{"formula": "thermal ALD cycle Ru(Me-amd)2(CO)2 / purge / B2H6 / purge for Ru on Ru(10-15)", "case": "doses: 10 Pa for 2 s then 100 Pa for 10 s, with 5 s purges, Me-amd: N,N'-dimethylacetamidinate", "xc": "a mean-field microkinetic model on rev-vdW-DF2 (worse than guessing on published processes)", "remark": "this model missed its lab check; every site acts as a step edge in the model; the precursor already loosens a ligand as it lands; the model has no sink for the precursor's carbon, so any that stays limits growth; saturation is unsure, as dense layers rebuild the surface; no growth of Ru, with solid BN favoured; that may be false, as this functional puts deposition too far uphill; not yet steady", "net growth per cycle (GPC) of Ru at 100 °C [atoms/nm²]": 0.12}